Calculated properties

formula & symmetry & system & theory & remark & result \\
\hline
amorphous 1:3:2 indium-gallium-zinc oxide & - & In atom (neighbours O at 1.96, 2.08, 2.10 and 2.14 Å; nearest metal Ga at 3.14 Å; 2.45 Å from the defect) at an O vacancy (charge +2; the missing O was bonded to 1 In, 1 Ga and 2 Zn; nearest metals In at 2.4 Å, Zn at 2.5 Å, Zn at 2.8 Å, Ga at 3.0 Å and Ga at 3.3 Å) & r2SCAN ΔSCF & not checked against measurements; a learned potential made the glass; without the cell's charged background, about 0.2 eV higher per unit of positive charge & In 3d XPS binding energy shift vs. the mean over In atoms in the defect-free film 0.24 eV \\
amorphous 1:1:2 indium-gallium-zinc oxide & - & O atom (bonded to 1 In, 1 Ga and 2 Zn; to 1 In, 1 Ga and 1 Zn without the defect; 2.09 Å from the defect) at an O vacancy (charge +2; the missing O was bonded to 2 Ga and 1 Zn; nearest metals Ga at 1.7 Å, Zn at 1.9 Å, Ga at 1.9 Å, Zn at 3.3 Å and In at 3.3 Å) & r2SCAN & not checked against measurements; a learned potential made the glass; the structure isn't a minimum in HSE06; includes a lasting rearrangement of the glass; without the cell's charged background, about 0.2 eV higher per unit of positive charge; with the core hole its sign may differ & initial-state O 1s core-level binding energy shift relative to the O average in the defect-free film 0.47 eV; O 1s binding energy shift without final-state effects, relative to the same atom in the absence of the defect 0.77 eV \\
bare Ru(0001) slab & - & reaction [C5H6O2]H* + Ru(EtCp)2 → [C5H6O2]Ru(EtCp)* + EtCpH (Ru(EtCp)2 = bis(ethylcyclopentadienyl)ruthenium) at a full inhibitor layer of acetylacetone (enol) (bound by Hacac → C5H7O2* + ½ H2; 2.5 per nm²), less one molecule per cell,, 1.57 nm² cell, gas at 10 Pa & transition-state theory on optB88-vdW//r2SCAN+rVV10 & not checked against measurements; no saddle was found; the products lie above the transition state; with estimated vibrations & lg(r$_{net}$ / s⁻¹) per site, competing pathways excluded, T = 150 °C 1.7; lg(r$_{net}$ / s⁻¹) per site, competing pathways excluded, T = 250 °C 1.2; lg(r$_{net}$ / s⁻¹) per site, competing pathways excluded, T = 350 °C 0.8 \\
lutetium monosilicide (LuSi) & Cmcm, orthorhombic & complex of one Lu atom on an Si site and one Si vacancy & r2SCAN + transition-state theory with r2SCAN vibrations & this method missed its lab check on diffusion in compounds; a lower path may exist & log10 of the defect diffusion coefficient along the b axis in cm²/s at 300 °C -35.9 \\
MoO$_2$(HBr)(NH)* dissociation to MoO$_2$(NH)* + HBr* on β-Mo$_2$N(001) (Mo/N termination) & - & - & r2SCAN+rVV10//rev-vdW-DF2 & this method puts whole depositions too far uphill & reaction energy for separately adsorbed reactants and products -0.19 eV \\
gas-phase reaction HfCp2Cl2 + NH3 → HfCpCl2(NH2) + CpH & - & - & transition-state theory on r2SCAN-D4//PBE0-D3(BJ) & not checked against measurements; the barrier from the reactants' complex may be much higher & log10(k$_{obs}$/s⁻¹) under pseudo-first-order conditions, 100 Pa co-reactant, 200 °C -9.5; log10(k$_{obs}$/s⁻¹) under pseudo-first-order conditions, 100 Pa co-reactant, 300 °C -7.4; log10(k$_{obs}$/s⁻¹) under pseudo-first-order conditions, 100 Pa co-reactant, 400 °C -5.9 \\
amorphous SiO$_2$ with 4.1 OH/nm² & - & reaction [C6H4N3]* + MoCl5 → Cl* + [C6H4N3]MoCl4 at a full inhibitor layer of benzotriazole (bound by benzotriazole + OH* → C6H4N3* + H2O; 2.1 per nm²), 1.45 nm² cell & r2SCAN+rVV10 & not checked against measurements; one patch of a glass that a learned potential made; the slab has a lower form & ΔE$_{rxn}$ (separated reactants → separated products) 0.58 eV \\
atomic rhodium on the Rh(111) surface precovered with oxygen at 11.9 atoms/nm² & - & 1.01 nm² cell & rev-vdW-DF2 & - & shortest bond from adsorbate Rh to surface Rh 2.42 Å \\
gas-phase conversion of WOF$_4$ to WOClF$_3$ via protonolysis by HCl with release of HF & - & - & PBE0-D3(BJ)//ωB97X-D3(BJ) & the same calculation in ωB97M-V missed its lab check on transition metals' reaction enthalpies & 298 K reaction enthalpy 20.8 kJ mol⁻¹ \\
chain-C6 adsorbed on Si-terminated IrSi(011) (axes b < a < c) & - & chain-C6: a chain of bare carbon atoms & rev-vdW-DF2 & - & Bader charge on the adsorbate (net) -1.81 e; work function change upon adsorption at one adsorbate per 1.57 nm² 0.37 eV; highest harmonic vibrational frequency of the adsorbate 2047 1/cm \\
one N atom replacing one O atom in amorphous In-Ga-Zn oxide (In:Ga:Zn atomic ratio 10:1:1) & - & at an O site originally bonded to In at 2.09 Å, In at 2.15 Å, In at 2.26 Å, In at 2.42 Å, Fermi level at the conduction band minimum, against ½N2 and ½O2 & DD-PBE0 & a learned potential made the glass; not checked against measurements, and a related check on crystals missed; one site in one model; includes a lasting rearrangement of the glass & E$_{form}$, charge state +1 5.11 eV \\
Si0.5Ge0.5(100)-(2×1), with one H on each dimer atom & - & band of the rock of CH3 bonded to N (the 2nd highest in wavenumber of 3 such; 3 modes per cell) at the reacting site after the step Si-H* + Hf(NMe2)4 → Si-Hf(NMe2)3* + HNMe2, 1.2 nm² cell & PBEsol & one random arrangement of the alloy; the product may have lower forms & harmonic freq. (intensity-weighted avg.) 1098 1/cm \\
a Ge dangling bond (backed by two Si and one Ge) near the interface of SiO2 on relaxed Si0.25Ge0.75(001) & - & 1.4 Å into the Si0.25Ge0.75 from interface 1 & HSE06 & one site in one model & net spin magnetic moment in charge state +1 0.00 μ_B; length of the shortest bond formed by the Ge atom, with Si, charge state +1 2.36 Å; Q(Ge) from IAO analysis, charge state +1 0.20 e \\
an N dangling bond (backed by two Si) near the interface of Si3N4 on Si(001) & - & 4.4 Å into the amorphous Si3N4 from interface 1 & r2SCAN & one site in one model; shallow levels aren't counted & equilibrium charge state for any Fermi level position in the Si gap -1 e \\
an isolated pair of neutral Rb and Hf atoms & - & lowest electronic state found, relative to the separate atoms & scalar-relativistic ωB97M-V & not checked against measurements; lacks spin-orbit coupling, which matters here & interaction energy at a separation of 1.8 Å 10.81 eV; interaction energy at a separation of 2 Å 5.392 eV; interaction energy at a separation of 2.2 Å 2.769 eV; interaction energy at a separation of 2.4 Å 1.460 eV; interaction energy at a separation of 2.6 Å 0.758 eV; interaction energy at a separation of 2.8 Å 0.364 eV \\
baddeleyite-type hafnium dioxide & - & missing O atom next to In substituting for Hf (VO–InHf), charge -2, spin 1/2, on the O site with 3 Hf at a mean 2.08 Å, about C1 symmetry, nucleus: Hf with 7 O at 2.08 to 2.23 Å, 3.33 Å from the atom with the most spin & PBEsol on HSE06 geometries & hardly checked against measurements for such a metal; the orbital term is left out, and may be large; the isotropic part lacks core polarization & A$_{iso}$(¹⁷⁷Hf) -7.51 MHz; dipolar ¹⁷⁷Hf hyperfine coupling constant T (A∥ = a$_{iso}$ + 2T) 3.62 MHz \\